| crystal | case | functional | remark | most stable charge state from VBM to CBM of ML MoS2 [e] |
|---|---|---|---|---|
| O dangling bond (backed by one Hf) with Cl in place of the O near the interface of amorphous HfO2 on monolayer MoS2 | depth in a-HfO2 = 2.0 Å, relative to interface 1 | HSE06+D3(BJ) | one site in one model; shallow levels aren't counted | 0.00 |